the 180° domain wall on (100) in polar orthorhombic (Pca21) HfO2, with the tetragonal pattern kept and the polar layers shifted by half a cell
functional: LDA on r2SCAN+rVV10 geometries
remark: not checked against measurements
σDW: 520 mJ/m²

180° domain wall on the (010) plane of Pca2_1 ZrO2, with the tetragonal pattern reversed and the polar layers in register, which is locally Pbca, strained across the polar axis by 0% along a and +1.5% along b
functional: PBEsol
remark: not checked against measurements
σDW: -3 mJ/m²
barrier for the whole domain wall to move one step, with oxygen crossing the cation plane: 201.7 mJ/m²
wall polarization change ΔP, with oxygen crossing the cation layer: 134.2 μC/cm²